Relaxed structures from a DFT study of Se on Te's site in BiSbTe3 (P2/m)

They can include metastable forms and reference structures, such as a clean host or a free molecule. Learned potentials proposed many of the starting structures, and made any amorphous part.

A periodic cell (Bi10Sb10SeTe29), relaxed in r2SCAN+rVV10:
50
Lattice="-7.5259 8.6777 0.0044 5.0161 4.3389 10.3884 2.5098 8.6777 -10.3928" pbc="T T T"
Sb 1.323 10.857 -8.409
Bi -2.5 13.036 -8.348
Te 0.128 8.672 -6.711
Te 0.12 12.997 -6.703
Te -3.79 15.211 -6.634
Te -1.214 6.502 -3.763
Te -1.211 10.843 -3.763
Te -1.213 15.186 -3.763
Te 2.426 8.701 -3.688
Te -5.105 13.029 -3.693
Te 2.426 13.016 -3.705
Sb 1.24 6.499 -2.007
Bi -2.498 8.663 -2.037
Sb -6.287 10.837 -2.001
Sb 1.247 10.833 -2.006
Bi -2.495 13.006 -2.036
Bi 5.01 13.003 -2.032
Sb 1.247 15.169 -2.007
Bi -2.497 17.339 -2.02
Te -0.006 4.355 -0.022
Te -3.775 6.538 0.021
Te 0.005 8.676 -0.007
Te -3.754 10.849 -0.012
Te 3.767 10.84 0.003
Te 0.013 13.022 0.004
Te -3.767 15.156 0.024
Te 3.767 15.197 0.001
Te 0.014 17.337 0.008
Bi 2.478 4.315 2.018
Sb -1.24 6.528 2.003
Bi -5.058 8.739 2.028
Bi 2.506 8.682 2.031
Sb 6.296 10.848 1.999
Sb -1.232 10.857 1.997
Bi 2.517 13.036 2.037
Sb -1.235 15.185 1.998
Se 1.178 2.182 3.476
Te -2.424 8.679 3.682
Te 5.115 8.662 3.688
Te -2.43 12.983 3.685
Te 1.221 6.497 3.752
Te 1.227 10.849 3.756
Te 1.228 15.191 3.763
Te 3.787 6.505 6.633
Te -0.094 8.688 6.692
Te -3.725 10.838 6.66
Te -0.097 13.026 6.698
Bi 2.502 8.666 8.355
Sb -1.263 10.835 8.396
Te -2.508 13.007 10.377

A periodic cell (Bi10Sb10SeTe29, charge +2), relaxed in r2SCAN+rVV10:
50
Lattice="-7.5259 8.6777 0.0044 5.0161 4.3389 10.3884 2.5098 8.6777 -10.3928" pbc="T T T"
Te -5.009 17.353 -10.36
Sb 1.181 11.013 -8.347
Bi -2.659 12.997 -8.346
Te 0.118 8.745 -6.666
Te -0.1 13.005 -6.671
Te -3.799 15.253 -6.6
Te -1.169 6.472 -3.847
Te -1.166 10.831 -3.768
Te -1.177 15.202 -3.768
Te 2.425 8.735 -3.705
Te -5.096 12.996 -3.7
Te 2.35 13.003 -3.497
Bi -2.431 8.625 -2.132
Bi -2.442 13.004 -2.087
Bi 5.073 13.052 -2.067
Bi -2.484 17.368 -2.119
Sb 1.242 6.483 -2.025
Sb -6.212 10.83 -1.982
Sb 1.204 10.763 -1.883
Sb 1.217 15.221 -1.909
Te -0.007 4.34 -0.061
Te -3.698 10.771 -0.081
Te -3.705 15.235 -0.077
Te -0.018 8.576 0.029
Te -0.001 13.016 0.038
Te -0.058 17.414 0.009
Te -3.8 6.523 0.065
Te 3.728 10.822 0.078
Te 3.799 15.227 0.055
Bi 2.699 4.329 1.694
Bi -4.907 8.563 1.899
Bi 2.631 8.773 1.908
Sb -1.283 6.406 2.026
Sb -1.144 10.803 2.016
Sb -1.229 15.205 2.018
Sb 6.343 10.941 2.054
Bi 2.49 13.063 2.083
Te -2.424 12.967 3.619
Te -2.381 8.621 3.689
Te 5.099 8.667 3.696
Se 1.061 3.112 3.786
Te 1.256 10.808 3.776
Te 1.167 15.177 3.813
Te 1.048 5.707 3.929
Te 3.823 6.462 6.56
Te -3.739 10.897 6.58
Te -0.088 8.65 6.706
Te -0.082 13.015 6.689
Bi 2.574 8.604 8.227
Sb -1.326 10.877 8.407

A periodic cell (Bi10Sb10SeTe29), relaxed in r2SCAN+rVV10:
50
Lattice="-7.5259 8.6777 0.0044 5.0161 4.3389 10.3884 2.5098 8.6777 -10.3928" pbc="T T T"
Sb 1.275 10.845 -8.391
Bi -2.512 13.027 -8.363
Te 0.09 8.659 -6.705
Te 3.746 10.84 -6.66
Te 0.102 13.001 -6.709
Te -3.756 15.255 -6.702
Te -1.255 6.566 -3.702
Te 2.411 8.692 -3.691
Te -1.232 10.845 -3.734
Te -5.106 13.031 -3.674
Te 2.424 13.03 -3.692
Te -1.251 15.107 -3.692
Sb 1.231 6.498 -1.994
Bi -2.536 8.724 -1.952
Sb -6.237 10.831 -1.953
Sb 1.239 10.831 -2.005
Bi 5.032 12.996 -2.04
Sb 1.236 15.157 -1.984
Bi -2.503 17.332 -2.033
Bi -2.546 12.937 -1.948
Te -0.005 4.336 -0.007
Te -3.762 6.491 -0.007
Te 3.771 6.518 0.002
Te 0.014 8.676 -0.002
Se -3.76 10.842 -0.008
Te 3.766 10.851 -0.006
Te 0.001 13.023 0.009
Te 3.769 15.174 -0.002
Te 0.003 17.358 -0.002
Bi -4.979 8.748 1.947
Sb -1.285 10.845 1.942
Bi 2.533 4.288 1.955
Sb -1.231 6.496 1.981
Bi 2.507 8.688 2.026
Sb 6.295 10.862 1.978
Bi 2.495 13.031 2.026
Sb -1.238 15.195 2.003
Te 1.26 6.442 3.694
Te -2.413 8.657 3.663
Te 5.117 8.685 3.685
Te 1.142 10.844 3.707
Te -2.424 12.99 3.666
Te 1.219 15.196 3.761
Te -3.721 10.829 6.624
Te 3.874 6.507 6.669
Te -0.096 8.666 6.699
Te -0.076 13.038 6.713
Bi 2.516 8.66 8.355
Sb -1.271 10.824 8.38
Te -2.507 13.011 10.377

A periodic cell (Bi10Sb10SeTe29), relaxed in r2SCAN+rVV10:
50
Lattice="-7.5259 8.6777 0.0044 5.0161 4.3389 10.3884 2.5098 8.6777 -10.3928" pbc="T T T"
Sb 1.298 10.792 -8.469
Bi -2.509 13.018 -8.358
Te 0.136 12.932 -6.76
Te 0.107 8.651 -6.733
Te 3.711 10.837 -6.66
Te -3.803 15.19 -6.658
Te -1.222 6.501 -3.761
Te -1.207 10.843 -3.765
Te -1.213 15.162 -3.766
Te 2.413 8.682 -3.695
Te -5.153 12.955 -3.62
Te 2.495 13.032 -3.649
Sb 1.23 6.487 -1.993
Bi -2.505 8.665 -2.038
Sb 1.248 10.833 -2.001
Bi -2.505 12.992 -2.03
Bi 5.082 13.002 -1.97
Sb 1.242 15.175 -1.995
Bi -2.503 17.333 -2.044
Sb -6.331 10.776 -1.917
Te -0.004 4.348 -0.001
Te -3.758 6.504 -0.004
Te -0.005 8.685 -0.002
Te 3.762 10.835 -0.011
Te -3.766 10.854 0.005
Te 0.001 13.007 -0.004
Te -3.763 15.184 -0.001
Te 3.753 15.184 -0.004
Te 0.002 17.344 -0.007
Sb 6.324 10.904 1.907
Bi 2.496 4.357 2.037
Sb -1.248 6.506 1.98
Bi -5.086 8.689 1.967
Bi 2.499 8.697 2.021
Sb -1.254 10.852 1.99
Bi 2.496 13.025 2.033
Sb -1.238 15.197 1.983
Te -2.498 8.656 3.64
Te 5.149 8.735 3.61
Te -2.418 13.01 3.686
Te 1.207 6.527 3.754
Te 1.203 10.848 3.757
Te 1.217 15.188 3.755
Te 3.799 6.499 6.651
Te -0.137 8.753 6.747
Te -3.716 10.852 6.651
Te -0.109 13.038 6.723
Bi 2.502 8.668 8.355
Sb -1.304 10.886 8.455
Se 5.014 4.338 10.379

A periodic cell (Bi10Sb10SeTe29, charge +2), relaxed in r2SCAN+rVV10:
50
Lattice="-7.5259 8.6777 0.0044 5.0161 4.3389 10.3884 2.5098 8.6777 -10.3928" pbc="T T T"
Bi -2.508 12.927 -8.364
Sb 1.291 10.792 -8.347
Te 0.086 8.627 -6.67
Te 0.14 12.859 -6.725
Te -3.727 15.178 -6.676
Te 3.74 10.834 -6.615
Te -5.044 13.299 -3.774
Te -1.143 15.139 -3.788
Te -1.224 19.395 -3.793
Te -1.291 6.583 -3.714
Te 2.409 8.74 -3.729
Te -1.24 10.813 -3.72
Te 2.559 12.94 -3.682
Bi -2.471 13.035 -2.062
Bi 5.245 13.01 -2.079
Sb 1.218 6.636 -2.005
Sb 1.273 10.84 -2.016
Sb -6.283 11.386 -1.973
Sb 1.287 15.009 -2.008
Bi -2.556 17.262 -2.023
Bi -2.546 8.698 -1.868
Te 3.828 10.875 -0.065
Te -0.041 4.452 0.032
Te 3.72 6.525 0.02
Te -3.795 10.974 0.023
Te -0.029 12.995 0.045
Te 3.803 15.123 -0.012
Te -0.035 17.215 -0.005
Te -3.774 6.468 0.066
Te -0.042 8.708 0.059
Bi -5.011 8.707 1.935
Sb -1.281 6.582 1.997
Bi 2.493 8.753 2.016
Sb -1.279 10.922 2.042
Sb 6.334 10.873 2.006
Bi 2.49 13.009 2.04
Sb -1.257 15.108 2.013
Bi 2.438 4.385 2.085
Te 5.166 8.803 3.625
Te -2.535 8.681 3.675
Te 1.208 6.609 3.764
Te 1.133 10.892 3.818
Te -2.45 13.04 3.761
Te 1.169 15.118 3.812
Te 3.86 6.651 6.59
Te -0.078 8.417 6.567
Te -0.526 13.026 7.321
Bi 2.47 8.675 8.325
Sb -1.388 10.289 8.322
Se -1.948 13.04 9.553

A periodic cell (Bi20Sb20SeTe59), relaxed in r2SCAN+rVV10:
100
Lattice="10.0357 4.3389 -10.3972 -2.5098 13.0166 10.3928 12.5419 4.3389 10.384" pbc="T T T"
Te 7.599 4.342 -6.707
Te 11.236 6.511 -6.667
Te 13.868 6.501 -3.77
Te 9.962 4.337 -3.694
Te 6.302 6.437 -3.705
Te 9.952 8.663 -3.701
Sb 8.759 6.498 -1.988
Sb 16.297 6.506 -2.004
Bi 12.552 8.678 -2.042
Sb 8.77 10.839 -1.999
Bi 4.991 4.284 -1.949
Se 3.763 2.169 -0.004
Te 7.529 4.346 0.007
Te 3.763 6.517 0.005
Te 11.29 6.511 -0.001
Te 7.524 8.68 0.003
Te 15.05 8.677 -0.011
Te 11.289 10.847 -0.009
Te 7.528 13.016 -0.011
Bi 10.059 17.41 1.941
Bi 2.531 4.283 1.953
Bi 10.019 4.34 2.027
Sb 6.281 6.515 2.006
Sb 13.807 6.512 1.986
Bi 2.499 8.673 2.033
Bi 10.023 8.685 2.028
Bi 17.548 8.677 2.019
Sb 13.809 10.85 1.982
Sb 21.335 10.849 1.981
Sb 6.283 10.857 1.992
Bi 10.026 13.024 2.02
Bi 17.549 13.013 2.019
Sb 6.291 15.197 1.979
Sb 13.81 15.19 1.986
Te 5.076 4.331 3.676
Te 1.222 6.445 3.706
Te 5.086 8.694 3.703
Te 12.619 8.686 3.687
Te 16.234 10.851 3.748
Te 5.099 13.034 3.693
Te 12.616 13.023 3.682
Te 20.137 13.01 3.686
Te 16.236 15.191 3.75
Te 8.749 15.258 3.695
Te 12.603 17.367 3.666
Te 8.716 6.517 3.764
Te 16.236 6.518 3.752
Te 8.711 10.869 3.758
Te 3.832 6.509 6.624
Te 11.358 10.845 6.624
Te 11.36 15.183 6.625
Te 18.883 15.165 6.618
Te 7.455 4.337 6.688
Te 11.423 6.503 6.669
Te -0.069 8.662 6.686
Te 7.447 8.678 6.691
Te 14.992 8.668 6.708
Te 3.795 10.912 6.683
Te 7.458 13.025 6.688
Te 14.979 13.012 6.693
Te 3.816 15.186 6.658
Te 14.976 17.348 6.688
Bi 17.572 17.35 8.348
Bi 10.048 4.338 8.352
Sb 6.259 6.506 8.393
Sb 13.83 6.507 8.438
Bi 2.518 8.683 8.354
Bi 10.045 8.679 8.356
Sb -1.265 10.84 8.383
Sb 13.784 10.845 8.389
Sb 6.254 10.858 8.397
Bi 10.045 13.021 8.356
Bi 17.569 13.009 8.356
Bi 2.485 13.076 8.438
Sb 6.258 15.186 8.394
Sb 13.785 15.185 8.393
Bi 10.046 17.358 8.357
Te 8.777 6.508 10.382
Te 5.018 8.681 10.383
Te 12.535 8.677 10.382
Te 1.253 10.84 10.383
Te 8.78 10.848 10.386
Te 5.024 13.018 10.392
Te 12.541 13.015 10.389
Te 8.782 15.188 10.39
Te 16.306 15.187 10.385
Te 12.544 17.357 10.385
Te 16.305 19.524 10.376
Sb 3.728 15.189 12.333
Sb 11.304 10.838 12.373
Bi 7.513 13.016 12.416
Sb 11.3 15.189 12.379
Bi 15.042 17.356 12.417
Te 10.11 13.017 14.08
Te 6.135 15.19 14.103
Te 13.727 15.186 14.149
Te 10.104 17.359 14.082
Te 8.843 15.179 17.009
Te 12.481 17.364 17.098
Te 10.029 17.349 20.765

A periodic cell (Bi10Sb10SeTe29), relaxed in HSE06:
50
Lattice="-7.5259 8.6777 0.0044 5.0161 4.3389 10.3884 2.5098 8.6777 -10.3928" pbc="T T T"
Sb 1.274 10.855 -8.4
Bi -2.517 13.034 -8.375
Te 0.092 8.668 -6.738
Te 3.735 10.847 -6.7
Te 0.1 13.005 -6.74
Te -3.766 15.26 -6.734
Te -1.243 6.563 -3.669
Te 2.416 8.685 -3.66
Te -1.219 10.84 -3.699
Te 2.424 13.022 -3.658
Te -1.244 15.105 -3.658
Te -5.103 13.027 -3.638
Sb 1.225 6.494 -1.989
Sb -6.247 10.824 -1.951
Sb 1.238 10.822 -1.998
Bi 5.039 12.991 -2.027
Sb 1.231 15.149 -1.981
Bi -2.498 17.328 -2.018
Bi -2.528 8.715 -1.942
Bi -2.539 12.938 -1.938
Te -0.007 4.337 -0.01
Te -3.76 6.489 -0.007
Te 3.768 6.519 0.001
Te 0.013 8.676 0
Se -3.759 10.84 -0.008
Te 3.765 10.852 -0.007
Te 0.003 13.023 0.009
Te 3.768 15.174 -0.004
Te 0.004 17.355 -0.004
Bi 2.527 4.297 1.941
Bi -4.985 8.744 1.936
Sb -1.275 10.854 1.944
Sb -1.225 6.504 1.977
Bi 2.5 8.689 2.013
Sb 6.299 10.87 1.97
Bi 2.491 13.033 2.015
Sb -1.237 15.202 1.995
Te -2.417 8.662 3.631
Te -2.429 12.999 3.639
Te 1.249 6.447 3.664
Te 5.116 8.691 3.653
Te 1.136 10.846 3.679
Te 1.205 15.201 3.725
Te 3.881 6.501 6.701
Te -0.093 8.66 6.728
Te -3.709 10.824 6.662
Te -0.075 13.028 6.747
Bi 2.52 8.659 8.366
Sb -1.272 10.815 8.389
Te -2.506 13.01 10.377

A periodic cell (Bi10Sb10SeTe29), relaxed in DD-RSH-CAM:
50
Lattice="-7.5259 8.6777 0.0044 5.0161 4.3389 10.3884 2.5098 8.6777 -10.3928" pbc="T T T"
Sb 1.275 10.852 -8.396
Bi -2.514 13.032 -8.365
Te 0.093 8.665 -6.711
Te 3.739 10.846 -6.666
Te 0.101 13.003 -6.713
Te -3.762 15.259 -6.704
Te -1.249 6.564 -3.701
Te 2.413 8.687 -3.687
Te -1.224 10.841 -3.732
Te -5.105 13.03 -3.666
Te 2.422 13.026 -3.686
Te -1.248 15.105 -3.69
Sb 1.224 6.497 -1.992
Bi -2.53 8.717 -1.951
Sb -6.246 10.828 -1.954
Sb 1.237 10.826 -2.002
Bi 5.037 12.992 -2.038
Sb 1.23 15.153 -1.984
Bi -2.5 17.329 -2.029
Bi -2.541 12.939 -1.948
Te -0.007 4.337 -0.01
Te -3.76 6.488 -0.007
Te 3.768 6.519 0.001
Te 0.012 8.677 0
Se -3.759 10.841 -0.008
Te 3.764 10.851 -0.006
Te 0.002 13.022 0.009
Te 3.768 15.175 -0.004
Te 0.004 17.355 -0.003
Bi -4.982 8.745 1.945
Sb -1.276 10.851 1.946
Bi 2.53 4.295 1.951
Sb -1.224 6.501 1.981
Bi 2.503 8.689 2.024
Sb 6.3 10.867 1.973
Bi 2.493 13.033 2.026
Sb -1.237 15.2 1.999
Te 1.255 6.446 3.695
Te -2.415 8.658 3.659
Te 5.118 8.69 3.681
Te 1.139 10.845 3.711
Te -2.427 12.997 3.666
Te 1.21 15.2 3.758
Te -3.714 10.825 6.628
Te 3.878 6.503 6.67
Te -0.095 8.661 6.701
Te -0.077 13.031 6.72
Bi 2.518 8.659 8.355
Sb -1.272 10.818 8.384
Te -2.505 13.01 10.377
